Computed values

trigonal Cd2 Mg1 O3 (space group P-3m1), -2% biaxial strain in the (0001) plane / PBE / energy relative to the unstrained cell: 7.552 meV/atom / mean in-plane stress, positive in tension: -4.843 GPa
monoclinic Ge1 O6 Si2 (space group C2), +1.2% biaxial strain in the (010) plane / LDA / energy relative to the unstrained cell: 1.333 meV/atom / mean in-plane stress, positive in tension: 1.445 GPa
rhombohedral C2 Ti1 V1 (space group R-3m), +1% biaxial strain in the (11-20) plane / PET-OMAD-S (machine-learned potential) / energy relative to the unstrained cell: 2.853 meV/atom / mean in-plane stress, positive in tension: 4.921 GPa
WMoSe2Te2 (space group Imm2), +3% uniaxial strain along [001] / PET-OMat-S+D3(BJ) (machine-learned potential) / energy relative to the unstrained cell: 7.862 meV/atom / uniaxial stress, positive in tension: 3.758 GPa
monoclinic Al1 As3 Ga2 (space group Cm), -1.5% uniaxial strain along [100], other dimensions held / MACE-MPA-0 (machine-learned potential) / energy relative to the unstrained cell: 2.149 meV/atom / uniaxial stress, positive in tension: -1.972 GPa
trigonal As1 I1 Mg2 (space group P3m1), -2.25% biaxial strain in the (10-10) plane / PET-OMat-S (machine-learned potential) / energy relative to the unstrained cell: 7.871 meV/atom / mean in-plane stress, positive in tension: -2.137 GPa
tetragonal ordered Ge0.75Si0.25 (space group P-4m2), -1% biaxial strain in the (100) plane / rVV10 / energy relative to the unstrained cell: 2.298 meV/atom / mean in-plane stress, positive in tension: -1.609 GPa
GeSiO4 (space group C2), -1.6% biaxial strain in the (001) plane / LDA / energy relative to the unstrained cell: 1.987 meV/atom / mean in-plane stress, positive in tension: -1.032 GPa
Hf1 Se2, isolated sheet, +0.5% biaxial strain in its plane / BLYP / energy relative to the unstrained cell: 0.570 meV/atom / mean in-plane stress, positive in tension: 0.495 N/m
trigonal Ge1 Se3 Sn2 (space group P-3m1), +1.5% shear strain between [11-20] and [0001] / PBE / energy relative to the unstrained cell: 0.863 meV/atom / shear stress: 0.709 GPa
BaCaTi2O6 (space group P4/mmm), -0.8% biaxial strain in the (110) plane / rigid-ion Morse (force field) / energy relative to the unstrained cell: 1.741 meV/atom / mean in-plane stress, positive in tension: -2.909 GPa
cubic LaAlO3, -1.6% uniaxial strain along [111] / PBE / energy relative to the unstrained cell: 3.327 meV/atom / uniaxial stress, positive in tension: -5.978 GPa
C14 TiMn2, +1% biaxial strain in the (0001) plane / PET-OMat-S (machine-learned potential) / energy relative to the unstrained cell: 2.201 meV/atom / mean in-plane stress, positive in tension: 2.747 GPa
monoclinic Hf1 Nb1 O8 Si2 (space group P2), -2.4% uniaxial strain along [100] / PET-OMAD-S (machine-learned potential) / energy relative to the unstrained cell: 3.213 meV/atom / uniaxial stress, positive in tension: -4.027 GPa
tetragonal C2 Mo1 Zr1 (space group P4/mmm), -1.5% biaxial strain in the (001) plane / PET-OMAD-S (machine-learned potential) / energy relative to the unstrained cell: 10.08 meV/atom / mean in-plane stress, positive in tension: -9.850 GPa
rhombohedral Mg2 O6 Si1 Sn1 (space group R3), +1.2% uniaxial strain along [0001] / r2SCAN / energy relative to the unstrained cell: 1.190 meV/atom / uniaxial stress, positive in tension: 3.116 GPa